Computed values

antipolar orthorhombic (Pbca) ZrO2 with La on 6.25% of the cation sites and compensating vacancies on 1.56% of the O sites, clamped to the polar phase's (111) plane at -1% biaxial strain, in its own lowest orientation, one quasi-random Zr30La2O63 cell
functional: r²SCAN+rVV10
effective coordination number of La: 6.5
mean bond length of La: 2.380 Å
effective coordination number of Zr: 6.7
mean bond length of Zr: 2.142 Å
effective coordination number of O: 3.4
mean bond length of O: 2.145 Å